Task: estimate the r2SCAN result for double perovskite Ba₂LiO₆Os.
Answer: average osmium spin moment with its induced spin polarisation included 0.97 Bohr magnetons

Task: estimate the r2SCAN result for EuHfS₃ (Pnma, No. 62).
Answer: bulk/shear modulus ratio 1.81, longitudinal speed of sound 4.64 km s⁻¹, transverse elastic wave velocity v_t 2.61 km s⁻¹, average speed of sound 2.91 km s⁻¹, θ_Debye 306 K and lower limit of lattice thermal conductivity 0.69 W m-1 K-1

Q: What does r2SCAN give for BaVTeO6 (P-31c)?
A: The modulus of the V atomic spin moment with SO coupling is 0.77 Bohr magnetons.

Task: estimate the r2SCAN result for Ge₄LaRh₂Y (Immm, No. 71).
Answer: density of electronic states at ε_F 0.32 per eV per atom